First-principles data

[r2SCAN+rVV10] BiGa2S4 (P4/nnc): formation energy = -0.71 eV per atom